{"formula": "calcite-type VBO3", "sg": "R-3c", "xc": "spin-polarised G₀W₀@HSE06 (with PBE+U's spin-orbit coupling added)", "splitting of the conduction edge between the spins by G0W0 from HSE06 with spin-orbit coupling [eV]": 1.25, "band gap by G0W0 from HSE06 with spin-orbit coupling [eV]": 3.59, "margin from the conduction edge up to the lowest empty d level by G0W0 from HSE06 with spin-orbit coupling [eV]": 0.00}